Calculated properties

Compound	Symmetry	Case	Method	Result
Pt5Au	P4/mmm	(001)-plane biaxial strain: +2.4%	BEEF-vdW	lowest optical phonon at the zone centre (negative if imaginary) 46.97 cm⁻¹
Sc3Ti3In2	Amm2	-	PBEsol	calculated band gap 0.00 eV
RhPt2Mg3	P4/mmm	-	PBEsol	density of states within about 0.2 eV of the Fermi level 0.258 states/eV per atom
Fr2S3	Cmc21	-	r2SCAN+D3(BJ)-ATM+SOC	formation energy -1.02 eV per atom